Formula  Space group  System  Method  Remark  Result
SrAg2SiSe4  I222  electrons  HSE06 + SOC  -  Seebeck coefficient at 900 K and a carrier concentration of 1e+18 cm⁻³ -457 μV/K; Seebeck coefficient at 900 K and a carrier concentration of 1e+19 cm⁻³ -267 μV/K; Seebeck coefficient at 900 K and a carrier concentration of 1e+20 cm⁻³ -122 μV/K
orthorhombic Au5 Cs7 O2  Immm  electron transport  r2SCAN + SOC  The undoped crystal's own electrons and holes change the coefficient by 10 μV/K or more up to 10¹⁸ per cm³ at 900 K, and the second set's often at heavier doping and lower temperature too. Those values hang on the gap, and on giving electrons and holes the same relaxation time. r2SCAN usually makes a gap too narrow. HSE06 gives these bands a gap of 1.71 eV  Seebeck coefficient at 900 K and a carrier concentration of 1e+18 cm⁻³ -570 μV/K; Seebeck coefficient at 900 K and a carrier concentration of 1e+19 cm⁻³ -426 μV/K; Seebeck coefficient at 900 K and a carrier concentration of 1e+20 cm⁻³ -236 μV/K; Seebeck coefficient at 900 K and a carrier concentration of 1e+21 cm⁻³ -80 μV/K
orthorhombic H10 Mg3 Rb4  Cmce  hole transport  HSE06 + SOC  -  Seebeck coefficient at 900 K and a carrier concentration of 1e+18 cm⁻³ 760 μV/K; Seebeck coefficient at 900 K and a carrier concentration of 1e+19 cm⁻³ 561 μV/K; Seebeck coefficient at 900 K and a carrier concentration of 1e+20 cm⁻³ 364 μV/K; Seebeck coefficient at 900 K and a carrier concentration of 1e+21 cm⁻³ 171 μV/K
monoclinic As1 P1 Si1 Zn1  Cc  electron transport  r2SCAN + SOC  -  Seebeck coefficient at 900 K and a carrier concentration of 1e+18 cm⁻³ -641 μV/K; Seebeck coefficient at 900 K and a carrier concentration of 1e+19 cm⁻³ -444 μV/K; Seebeck coefficient at 900 K and a carrier concentration of 1e+20 cm⁻³ -255 μV/K; Seebeck coefficient at 900 K and a carrier concentration of 1e+21 cm⁻³ -107 μV/K
rhombohedral Li7 O6 Ta1  R3  hole transport  r2SCAN + SOC  -  Seebeck coefficient at 900 K and a carrier concentration of 1e+18 cm⁻³ 848 μV/K; Seebeck coefficient at 900 K and a carrier concentration of 1e+19 cm⁻³ 650 μV/K; Seebeck coefficient at 900 K and a carrier concentration of 1e+20 cm⁻³ 453 μV/K; Seebeck coefficient at 900 K and a carrier concentration of 1e+21 cm⁻³ 263 μV/K
tetragonal As4 Cd1 Mg1 Si2  I-4  electron transport  HSE06 + SOC  -  Seebeck coefficient at 900 K and a carrier concentration of 1e+18 cm⁻³ -591 μV/K; Seebeck coefficient at 900 K and a carrier concentration of 1e+19 cm⁻³ -396 μV/K; Seebeck coefficient at 900 K and a carrier concentration of 1e+20 cm⁻³ -230 μV/K; Seebeck coefficient at 900 K and a carrier concentration of 1e+21 cm⁻³ -112 μV/K
monoclinic Ca1 Se6 Sn5  C2/m  electron transport  HSE06 + SOC  -  Seebeck coefficient at 900 K and a carrier concentration of 1e+18 cm⁻³ -46 μV/K; Seebeck coefficient at 900 K and a carrier concentration of 1e+19 cm⁻³ -284 μV/K; Seebeck coefficient at 900 K and a carrier concentration of 1e+20 cm⁻³ -197 μV/K; Seebeck coefficient at 900 K and a carrier concentration of 1e+21 cm⁻³ -69 μV/K
hexagonal Na1 P1 Sr1  P-62m  hole transport  r2SCAN + SOC  -  Seebeck coefficient at 900 K and a carrier concentration of 1e+18 cm⁻³ 713 μV/K; Seebeck coefficient at 900 K and a carrier concentration of 1e+19 cm⁻³ 516 μV/K; Seebeck coefficient at 900 K and a carrier concentration of 1e+20 cm⁻³ 328 μV/K; Seebeck coefficient at 900 K and a carrier concentration of 1e+21 cm⁻³ 188 μV/K
Ca2MgWN4  Pmn21  electrons  HSE06 + SOC  -  Seebeck coefficient at 900 K and a carrier concentration of 1e+18 cm⁻³ -727 μV/K; Seebeck coefficient at 900 K and a carrier concentration of 1e+19 cm⁻³ -529 μV/K; Seebeck coefficient at 900 K and a carrier concentration of 1e+20 cm⁻³ -331 μV/K; Seebeck coefficient at 900 K and a carrier concentration of 1e+21 cm⁻³ -142 μV/K
tetragonal Al3 B2 Ru4  P4/mmm  electron transport  HSE06 + SOC  -  Seebeck coefficient at 900 K and a carrier concentration of 1e+18 cm⁻³ 2 μV/K; Seebeck coefficient at 900 K and a carrier concentration of 1e+19 cm⁻³ 2 μV/K; Seebeck coefficient at 900 K and a carrier concentration of 1e+20 cm⁻³ 2 μV/K; Seebeck coefficient at 900 K and a carrier concentration of 1e+21 cm⁻³ 2 μV/K
tetragonal Ag1 F3 Rb1  I4/mcm  electron transport  HSE06 + SOC  -  Seebeck coefficient at 900 K and a carrier concentration of 1e+18 cm⁻³ -5 μV/K; Seebeck coefficient at 900 K and a carrier concentration of 1e+19 cm⁻³ -5 μV/K; Seebeck coefficient at 900 K and a carrier concentration of 1e+20 cm⁻³ -6 μV/K; Seebeck coefficient at 900 K and a carrier concentration of 1e+21 cm⁻³ -4 μV/K
Al(TeO3)F  P21/c  electrons  HSE06 + SOC  -  Seebeck coefficient at 900 K and a carrier concentration of 1e+18 cm⁻³ -781 μV/K; Seebeck coefficient at 900 K and a carrier concentration of 1e+19 cm⁻³ -583 μV/K; Seebeck coefficient at 900 K and a carrier concentration of 1e+20 cm⁻³ -385 μV/K; Seebeck coefficient at 900 K and a carrier concentration of 1e+21 cm⁻³ -190 μV/K
AlVO4  C2221  holes  HSE06 + SOC  -  Seebeck coefficient at 900 K and a carrier concentration of 1e+18 cm⁻³ 844 μV/K; Seebeck coefficient at 900 K and a carrier concentration of 1e+19 cm⁻³ 645 μV/K; Seebeck coefficient at 900 K and a carrier concentration of 1e+20 cm⁻³ 447 μV/K; Seebeck coefficient at 900 K and a carrier concentration of 1e+21 cm⁻³ 247 μV/K
rhombohedral As2 Ba1 Ca2 O8  R-3  electron transport  HSE06 + SOC  -  Seebeck coefficient at 900 K and a carrier concentration of 1e+18 cm⁻³ -529 μV/K; Seebeck coefficient at 900 K and a carrier concentration of 1e+19 cm⁻³ -333 μV/K; Seebeck coefficient at 900 K and a carrier concentration of 1e+20 cm⁻³ -152 μV/K
triclinic Na2Mg(SeO4)2·2H2O  P-1  electron transport  HSE06 + SOC  -  Seebeck coefficient at 900 K and a carrier concentration of 1e+18 cm⁻³ -554 μV/K; Seebeck coefficient at 900 K and a carrier concentration of 1e+19 cm⁻³ -357 μV/K; Seebeck coefficient at 900 K and a carrier concentration of 1e+20 cm⁻³ -172 μV/K
monoclinic F7 In3 Si1  Cm  hole transport  HSE06 + SOC  -  Seebeck coefficient at 900 K and a carrier concentration of 1e+18 cm⁻³ 732 μV/K; Seebeck coefficient at 900 K and a carrier concentration of 1e+19 cm⁻³ 533 μV/K; Seebeck coefficient at 900 K and a carrier concentration of 1e+20 cm⁻³ 335 μV/K; Seebeck coefficient at 900 K and a carrier concentration of 1e+21 cm⁻³ 138 μV/K
beta-SeO2  -  hole transport  HSE06 + SOC  -  Seebeck coefficient at 900 K and a carrier concentration of 1e+18 cm⁻³ 789 μV/K; Seebeck coefficient at 900 K and a carrier concentration of 1e+19 cm⁻³ 590 μV/K; Seebeck coefficient at 900 K and a carrier concentration of 1e+20 cm⁻³ 394 μV/K; Seebeck coefficient at 900 K and a carrier concentration of 1e+21 cm⁻³ 208 μV/K
tetragonal Cd3 Mg2 Se5  I-4m2  electron transport  r2SCAN + SOC  -  Seebeck coefficient at 900 K and a carrier concentration of 1e+18 cm⁻³ -406 μV/K; Seebeck coefficient at 900 K and a carrier concentration of 1e+19 cm⁻³ -217 μV/K; Seebeck coefficient at 900 K and a carrier concentration of 1e+20 cm⁻³ -73 μV/K
CsMo3S3  P63/m  holes  r2SCAN + SOC  The undoped crystal's own electrons and holes change the coefficient by 10 μV/K or more up to 10²⁰ per cm³ at 300 K, up to 10²⁰ at 600 K and up to 10²⁰ at 900 K, and the second set's often at heavier doping and lower temperature too. Those values, of which some even have their sign reversed, hang on the gap, and on giving electrons and holes the same relaxation time. r2SCAN usually makes a gap too narrow. HSE06 gives these bands a gap of 0.02 eV  Seebeck coefficient at 900 K and a carrier concentration of 1e+18 cm⁻³ -3 μV/K; Seebeck coefficient at 900 K and a carrier concentration of 1e+19 cm⁻³ -3 μV/K; Seebeck coefficient at 900 K and a carrier concentration of 1e+20 cm⁻³ -6 μV/K
monoclinic Na1 Si1  C2/c  electron transport  r2SCAN + SOC  -  Seebeck coefficient at 900 K and a carrier concentration of 1e+18 cm⁻³ -715 μV/K; Seebeck coefficient at 900 K and a carrier concentration of 1e+19 cm⁻³ -518 μV/K; Seebeck coefficient at 900 K and a carrier concentration of 1e+20 cm⁻³ -323 μV/K; Seebeck coefficient at 900 K and a carrier concentration of 1e+21 cm⁻³ -141 μV/K
orthorhombic As1 Ca3 Sb1  Pmmn  hole transport  r2SCAN + SOC  The undoped crystal's own electrons and holes change the coefficient by 10 μV/K or more up to 10¹⁸ per cm³ at 900 K, and the second set's often at heavier doping and lower temperature too. Those values hang on the gap, and on giving electrons and holes the same relaxation time. r2SCAN usually makes a gap too narrow. HSE06 gives these bands a gap of 1.19 eV  Seebeck coefficient at 900 K and a carrier concentration of 1e+18 cm⁻³ 524 μV/K; Seebeck coefficient at 900 K and a carrier concentration of 1e+19 cm⁻³ 429 μV/K; Seebeck coefficient at 900 K and a carrier concentration of 1e+20 cm⁻³ 240 μV/K; Seebeck coefficient at 900 K and a carrier concentration of 1e+21 cm⁻³ 99 μV/K
monoclinic Cu1 Ga1 O1 S1  P2_1/c  hole transport  HSE06 + SOC  -  Seebeck coefficient at 900 K and a carrier concentration of 1e+18 cm⁻³ 783 μV/K; Seebeck coefficient at 900 K and a carrier concentration of 1e+19 cm⁻³ 591 μV/K; Seebeck coefficient at 900 K and a carrier concentration of 1e+20 cm⁻³ 393 μV/K; Seebeck coefficient at 900 K and a carrier concentration of 1e+21 cm⁻³ 194 μV/K
tetragonal Hg4 Mg1 Te5  I-4m2  electron transport  r2SCAN + SOC  The undoped crystal's own electrons and holes change the coefficient by 10 μV/K or more up to 10¹⁸ per cm³ at 300 K, up to 10¹⁸ at 600 K and up to 10¹⁹ at 900 K, and the second set's often at heavier doping and lower temperature too. Those values hang on the gap, and on giving electrons and holes the same relaxation time. r2SCAN usually makes a gap too narrow. HSE06 gives these bands a gap of 0.22 eV  Seebeck coefficient at 900 K and a carrier concentration of 1e+18 cm⁻³ -74 μV/K; Seebeck coefficient at 900 K and a carrier concentration of 1e+19 cm⁻³ -94 μV/K
monoclinic La1 N3 Y2  C2/m  hole transport  HSE06 + SOC  -  Seebeck coefficient at 900 K and a carrier concentration of 1e+18 cm⁻³ 629 μV/K; Seebeck coefficient at 900 K and a carrier concentration of 1e+19 cm⁻³ 564 μV/K; Seebeck coefficient at 900 K and a carrier concentration of 1e+20 cm⁻³ 370 μV/K; Seebeck coefficient at 900 K and a carrier concentration of 1e+21 cm⁻³ 189 μV/K